Rb3ClIBr in Imm2 | MACE-MPA-0 (machine-learned potential) | formation energy referenced to the Immm phases of Rb3ClBr2 and Rb3ClI2 3.645 meV/atom